compound	case	theory	remark	result
AlMe2Cl adsorbed on amorphous SiO2 with 2.1 OSiMe3 and 2.1 OH per nm²	coverage 0.69 × 10¹⁴ cm⁻², molecular state	RPBE-D3//r2SCAN+rVV10	not checked against measurements; distant slab atoms move, so it may depend on the cell's size; one small patch, and a learned potential made the glass; the surface is metastable, as it has a lower form	adsorption energy (against half a free [AlMe2Cl]2 molecule) -0.55 eV
clean Si(001)-(2×1) surface	reaction As2(g) → As2* (adsorption of a growth species), slab model with a 2.36 nm² lateral cell	rev-vdW-DF2//r2SCAN+rVV10	not checked against measurements	adsorption energy (negative if bound) -3.68 eV
AlCl3 adsorbed on chlorinated rutile TiO2(110), with 2.6 terminal Cl and 2.6 bridging Cl per nm²	coverage 0.87 per nm², intact	r2SCAN+rVV10	not checked against measurements; depends on the slab's thickness	adsorption energy (against half a free Al2Cl6 molecule) -1.05 eV
trimethylaluminum (TMA) adsorbed on clean Ni(100)	coverage 1.04 × 10¹⁴ cm⁻², molecular state	rev-vdW-DF2	the same calculation in r2SCAN+rVV10 missed its lab check; at best metastable, as a reacted form is lower in r2SCAN+rVV10	adsorption energy (against half a free Al2Me6 molecule) -1.31 eV
bare c(4×4)β-reconstructed GaAs(001) surface	reaction GaCl(g) → GaCl* (adsorption of a growth species), slab model with a 1.28 nm² lateral cell	rev-vdW-DF2//r2SCAN+rVV10	not checked against measurements; includes a rearrangement of the surface	adsorption energy (negative if bound) -0.70 eV
carbon atom adsorbed on the (111) surface of rhodium	C coverage 1.8 atoms/nm², lowest-energy site	RPBE on rescaled rev-vdW-DF2 geometries	the same calculation in rev-vdW-DF2 missed its lab check on pure metals	adsorption energy (C taken from gaseous CH4 minus 2 H2, negative if exothermic) 1.67 eV
AlMe2Cl adsorbed on GaN(0001), with three Cl for every four top Ga atoms	coverage 0.95 per nm², intact	RPBE-D3//r2SCAN+rVV10	not checked against measurements; the slab has an unscreened polarization field; at best metastable, as a reacted form is lower in r2SCAN+rVV10; a bond of the surface opens	adsorption energy (against half a free [AlMe2Cl]2 molecule) 0.09 eV
atomic F on the Si-terminated tetragonal WSi2(112) surface	F coverage 1.2 atoms/nm², lowest-energy site	rev-vdW-DF2	this method missed its lab check on pure metals	adsorption energy (F taken from gaseous HF minus ½ H2, negative if exothermic) -1.82 eV